Simulation summary

r2SCAN with semicore states predicts that an O atom (bonded to 3 Ga at 1.85 to 1.91 Å) (the lower in coupling of 2 such) in amorphous indium gallium oxide with an atomic In:Ga ratio of 1:5 (pristine structure from quench run 5) (remark: such values missed their lab check; a learned potential made the glass) has a nuclear quadrupole coupling constant C_Q of ¹⁷O of 5.88 MHz.
HSE06 on r2SCAN geometries predicts that an O atom (of a hydroxyl; neighbours Zn at 2.07 Å (which has 4 O), In at 2.22 Å (6 O), In at 2.35 Å (6 O); H at 0.974 Å; 0.97 Å from the defect) at interstitial H (charge +1; as a hydroxyl; nearest metals Zn at 2.4 Å, In at 2.5 Å, Zn at 2.5 Å, In at 2.6 Å and Zn at 3.0 Å) in amorphous In-Zn oxide (In:Zn = 1:3) (remark: such values missed their lab check; a learned potential made the glass) has a nuclear quadrupole coupling constant C_Q of ¹⁷O of -5.59 MHz and a ηQ of 0.44.
LAK on r2SCAN geometries predicts that an O atom (neighbours Ga at 1.77 Å (which has 4 O), Zn at 1.97 Å (3 O), Zn at 2.01 Å (5 O); 2.84 Å from the defect) at interstitial H (charge -1; as H on metal; nearest metals Zn at 1.7 Å, Zn at 1.7 Å, Zn at 3.2 Å, Ga at 3.3 Å and Ga at 3.3 Å) in amorphous gallium zinc oxide with an atomic Ga:Zn ratio of 1:1 (remark: such values missed their lab check; a learned potential made the glass; usually not the lowest form at this charge; the sign means little, as η is near 1) has a nuclear quadrupole coupling constant C_Q of ¹⁷O of -3.11 MHz and a ηQ of 0.96.
r2SCAN with semicore states predicts that an O atom (bonded to 1 In and 2 Zn at 1.87 to 2.01 Å) in amorphous multicomponent oxide with In, Ga and Zn cations in a mole ratio of 2:1:2 (pristine structure from quench run 7) (remark: such values missed their lab check; a learned potential made the glass) has a nuclear quadrupole coupling constant C_Q of ¹⁷O of 5.00 MHz.
DFT-r2SCAN gives an O atom (bonded to 4 Zn; 3.02 Å from the defect) at interstitial H (charge -1; as a hydroxyl; nearest metals Zn at 2.3 Å, Zn at 2.4 Å, Zn at 2.7 Å, In at 2.7 Å and In at 3.0 Å) in amorphous indium zinc oxide with an atomic In:Zn ratio of 2:1 (remark: such values missed their lab check; a learned potential made the glass; it may ionize in a larger cell; metals trap two of the electrons, and in HSE06 such forms are almost never as stable as charge +1) a nuclear quadrupole coupling constant C_Q of ¹⁷O of 2.17 MHz and a ηQ of 0.84.
LAK on r2SCAN geometries gives an O atom (of a hydroxyl; neighbours Ga at 1.92 Å (which has 5 O), Zn at 2.00 Å (4 O), In at 2.35 Å (6 O); H at 1.008 Å; 1.01 Å from the defect) at interstitial H (charge +1; as a hydroxyl; nearest metals Zn at 2.4 Å, Ga at 2.4 Å, Zn at 2.6 Å, In at 2.7 Å and Ga at 2.8 Å) in amorphous In-Ga-Zn oxide (In:Ga:Zn = 1:1:4) (remark: such values missed their lab check; a learned potential made the glass; includes a lasting rearrangement of the glass; the sign means little, as η is near 1) a nuclear quadrupole coupling constant C_Q of ¹⁷O of -4.31 MHz and a ηQ of 0.84.
HSE06 on r2SCAN geometries gives an O atom (bonded to 4 In; 2.77 Å from the defect) at interstitial H (charge -1; as a hydroxyl; nearest metals In at 2.6 Å, Ga at 2.6 Å, In at 2.6 Å, In at 2.6 Å and Ga at 2.9 Å) in amorphous In-Ga-Zn oxide (In:Ga:Zn = 3:2:1) (remark: such values missed their lab check; a learned potential made the glass; it may ionize in a larger cell; metals trap two of the electrons, and in HSE06 such forms are almost never as stable as charge +1) a nuclear quadrupole coupling constant C_Q of ¹⁷O of 1.37 MHz.
DFT-r2SCAN gives an O atom (bonded to 1 Ga and 2 Zn; 3.70 Å from the defect) at interstitial H (charge -1; as H on metal; nearest metals Zn at 1.6 Å, Ga at 2.9 Å, Zn at 3.0 Å, Zn at 3.2 Å and Ga at 3.4 Å) in amorphous gallium zinc oxide with an atomic Ga:Zn ratio of 1:2 (remark: such values missed their lab check; a learned potential made the glass; usually not the lowest form at this charge) a nuclear quadrupole coupling constant C_Q of ¹⁷O of 5.49 MHz and a ηQ of 0.18.
DFT-r2SCAN gives an O atom (bonded to 3 Ga; to 4 Ga without the defect; 2.87 Å from the defect) at an O vacancy holding one H (charge +1; as H on metal; the missing O was bonded to 3 Ga and 1 Zn; nearest metals Ga at 1.7 Å, Ga at 2.1 Å, Ga at 2.3 Å, Zn at 2.8 Å and Ga at 3.5 Å) in amorphous gallium zinc oxide with an atomic Ga:Zn ratio of 5:1 (remark: such values missed their lab check; a learned potential made the glass) a nuclear quadrupole coupling constant C_Q of ¹⁷O of -3.50 MHz and a ηQ of 0.76.
DFT-r2SCAN gives an O atom (bonded to 4 Zn; 3.10 Å from the defect) at interstitial H (charge +1; as a hydroxyl; nearest metals Zn at 2.4 Å, Zn at 2.5 Å, Zn at 2.6 Å, Zn at 2.6 Å and Ga at 2.8 Å) in amorphous gallium zinc oxide with an atomic Ga:Zn ratio of 1:5 (remark: such values missed their lab check; a learned potential made the glass) a nuclear quadrupole coupling constant C_Q of ¹⁷O of -2.05 MHz and a ηQ of 0.52.
DFT-r2SCAN gives an O atom (bonded to 3 Ga; 2.11 Å from the defect) at an O vacancy holding one H (charge +1; as H on metal; the missing O was bonded to 1 In and 2 Ga; nearest metals Ga at 1.8 Å, Ga at 1.9 Å, In at 2.1 Å, Ga at 3.0 Å and Ga at 3.3 Å) in amorphous indium gallium oxide with an atomic In:Ga ratio of 1:2 (remark: such values missed their lab check; a learned potential made the glass) a nuclear quadrupole coupling constant C_Q of ¹⁷O of 4.76 MHz and a ηQ of 0.44.
r2SCAN with semicore states gives an O atom (bonded to 3 In at 2.04 to 2.05 Å) in amorphous indium gallium oxide with an atomic In:Ga ratio of 2:1 (pristine structure from quench run 7) (remark: such values missed their lab check; a learned potential made the glass) a nuclear quadrupole coupling constant C_Q of ¹⁷O of 5.40 MHz.
DFT-r2SCAN predicts that an O atom (bonded to 2 In and 1 Zn; 3.81 Å from the defect) at an O vacancy holding one H (charge +1; as H on metal; the missing O was bonded to 4 In; nearest metals In at 2.1 Å, In at 2.2 Å, In at 2.4 Å, In at 2.7 Å and Zn at 3.0 Å) in amorphous multicomponent oxide with In, Ga and Zn cations in a mole ratio of 2:1:3 (remark: such values missed their lab check; a learned potential made the glass) has a nuclear quadrupole coupling constant C_Q of ¹⁷O of 4.66 MHz and a ηQ of 0.45.
LAK on r2SCAN geometries gives an O atom (bonded to 1 Ga and 2 Zn; 3.02 Å from the defect) at an O vacancy with one H 3.6 Å away (charge -1; as H on metal; the missing O was bonded to 3 In and 1 Ga; the metals nearest to the vacant site are Zn at 1.5 Å, Ga at 1.6 Å, In at 2.5 Å, Zn at 2.8 Å and Zn at 3.5 Å) in amorphous In-Ga-Zn oxide (In:Ga:Zn = 3:1:2) (remark: such values missed their lab check; a learned potential made the glass; it may ionize in a larger cell; metals trap two of the electrons, and in HSE06 such forms are almost never as stable as charge +1) a nuclear quadrupole coupling constant C_Q of ¹⁷O of 4.91 MHz.
DFT-r2SCAN gives an O atom (bonded to 2 In and 1 Ga; 2.95 Å from the defect) at an O vacancy with one H 2.7 Å away (charge -1; as H on metal; the missing O was bonded to 2 In and 2 Zn; the metals nearest to the vacant site are In at 1.7 Å, Zn at 1.9 Å, In at 2.0 Å, Zn at 2.7 Å and Ga at 3.6 Å) in amorphous multicomponent oxide with In, Ga and Zn cations in a mole ratio of 5:1:6 (remark: such values missed their lab check; a learned potential made the glass; it may ionize in a larger cell; metals trap two of the electrons, and in HSE06 such forms are almost never as stable as charge +1) a nuclear quadrupole coupling constant C_Q of ¹⁷O of 5.12 MHz and a ηQ of 0.34.
LAK on r2SCAN geometries predicts that an O atom (bonded to 2 In and 2 Zn; 3.59 Å from the defect) at an O vacancy with one H 4.6 Å away (charge +1; as H on metal; the missing O was bonded to 1 In and 3 Zn; the metals nearest to the vacant site are Zn at 1.9 Å, Zn at 2.3 Å, In at 2.6 Å, Zn at 2.9 Å and Ga at 3.2 Å) in a-InGaZnO4 obtained at a quenching rate of 270 K ps⁻¹ (remark: such values missed their lab check; a learned potential made the glass; includes a lasting rearrangement of the glass) has a nuclear quadrupole coupling constant C_Q of ¹⁷O of -1.82 MHz.